Ti2CoAl (No. 139) by DFT-LDA → density of states within about 0.2 eV of the Fermi energy 0.960 states/eV per atom, spin polarization near the Fermi level 8.63 %, maximum site-projected spin moment 0.389 Bohr magnetons
TaV3Pd4 (Pmm2) by r²SCAN → density of states within about 0.2 eV of the Fermi energy 0.809 states/eV per atom
Hf2W3Ni (C2), at 8 GPa by GGA-PBEsol → density of states within about 0.2 eV of the Fermi energy 0.900 states/eV per atom
Au2AlF5 (No. 71) by DFT-LDA → density of states within about 0.2 eV of the Fermi energy 0.475 states/eV per atom